formula, symmetry, functional, calculated bandgap [eV]
hexagonal Bi1 Ga1 O3, P6₃/mmc, HSE06@PBE, 2.5